[HSE06] h-BN (space group P63/mmc), C on B's site next to interstitial H, at the measured lattice, charge +1, spin 1/2, about C3v symmetry, nucleus: H with 1 C at 1.20 Å, part of the defect and with the most spin (remark: this charge is never the stable one): isotropic ¹H hyperfine coupling a = 474 MHz, axial ¹H hyperfine coupling b (A∥ = a + 2b) = 16.4 MHz, net spin on the atom (in its Voronoi cell) = 0.174 electrons, net s spin on the atom (in its PAW sphere) = 0.121 electrons, net p spin on the atom (in its PAW sphere) = 0.007 electrons
[r²SCAN on HSE06 geometries] cubic Y2O3 (space group Ia-3), Ca on Y's site next to interstitial H, charge -1, spin 1/2, on the Y site with 6 O at a mean 2.28 Å, about C1 symmetry, nucleus: H with 1 O at 2.09 Å and 4 Y at 2.32 to 2.58 Å, part of the defect and with the most spin (remark: this charge is never the stable one): isotropic ¹H hyperfine coupling a = 1037 MHz, axial ¹H hyperfine coupling b (A∥ = a + 2b) = -1.66 MHz, net spin on the atom (in its Voronoi cell) = 0.550 electrons